DFT-r2SCAN gives KPt3IrO8 in R-3m, no. 166 a shear modulus of 29 GPa and a Young's modulus of 75 GPa.

r2SCAN+U gives NiTcF6 in R-3, no. 148 a formation energy of -2.43 eV per atom.

DFT-PBE gives Ta4VB4 in Cmmm, no. 65 a net magnetic moment of 0.00 μB per atom.

DFT-PBE gives V6NiTe in Pm-3 a volume of 13.9 Å³ per atom.